Simulation summary

formula; system; theory; result
P21/c monoclinic phase of ZrO2 with Zn dopants at 3.12% of cation sites and charge-neutralizing O vacancies at 1.56% of sites; film constrained in plane to the (001) net of the polar phase, biaxially strained by +2%, own lowest-energy orientation, alloy modeled by one Zr31ZnO63 SQS; r2SCAN+rVV10; "mean Born effective charge of Zn 2.47 e; mean Born effective charge of Zr 5.27 e; mean Born effective charge of O -2.63 e"
Ca-substituted wurtzite Zn0.67Mg0.33O (16.7% cation-site substitution); cell and ions relaxed to zero stress, single Zn24Mg16Ca8O48 SQS cell; r2SCAN+rVV10; "mean Born effective charge of Zn (perpendicular to c) 1.99 e; mean Born effective charge of Zn (along c) 2.02 e; mean Born effective charge of Mg (perpendicular to c) 1.87 e; mean Born effective charge of Mg (along c) 1.97 e; mean Born effective charge of Ca (perpendicular to c) 2.21 e; mean Born effective charge of Ca (along c) 2.26 e"
ZnO (wurtzite), Ge content 2.08% of cation sites, compensating cation vacancies 2.08% of cation sites; cell and ions relaxed to zero stress, single Zn46GeO48 SQS cell; r2SCAN+rVV10; "mean Born effective charge of Zn (perpendicular to c) 2.08 e; mean Born effective charge of Zn (along c) 2.13 e; mean Born effective charge of Ge (perpendicular to c) 3.16 e; mean Born effective charge of Ge (along c) 3.47 e; mean Born effective charge of O (perpendicular to c) -2.06 e; mean Born effective charge of O (along c) -2.11 e"